r²SCAN gives a (11-20)-oriented BaZrP2 surface [R-3m] (t_film = 5.9 Å) a work function of 3.39 eV.
GGA-PBEsol gives a (001)-oriented LuVO3 perovskite surface (t_film = 7.7 Å) a work function of 3.26 eV.
HSE gives a (100)-oriented Au3Cu7 surface [C2/m] (t_film = 6.6 Å) (remark: doubtful) a work function of 4.55 eV.
HSE predicts that the (110) surface of Sc5S2 [C2/c] (11.0 Å film) has a work function of 3.22 eV.
r²SCAN predicts that a (11-20)-oriented Pd2Te3 surface [R-3m] (t_film = 4.0 Å) has a work function of 5.03 eV.
EV93 predicts that a (10-10)-oriented PtAs surface [P6_3/mmc] (t_film = 13.4 Å) has a work function of 4.34 eV.
optB86b-vdW gives a (100)-oriented Pu2Pt2In surface [P4/mbm] (t_film = 11.3 Å) (remark: not the ground state) a work function of 3.39 eV.
r²SCAN predicts that a (10-10)-oriented Mg2RhSi surface [P6_3/mmc] (t_film = 10.8 Å) has a work function of 3.66 eV.
vdW-DF-C09 gives a (110)-oriented LiScIrSb surface [F-43m] (t_film = 6.8 Å) a work function of 2.19 eV.
HSE predicts that the (11-20) surface of ZrTa2NbN4 [P-6m2] (4.5 Å film) has a work function of 4.00 eV.
HSE gives a (010)-oriented TiAl5 surface [Cmmm] (t_film = 12.5 Å) a work function of 4.32 eV.
r²SCAN gives a (100)-oriented LaCo2P2 surface [P4/nmm] (t_film = 8.0 Å) a work function of 3.81 eV.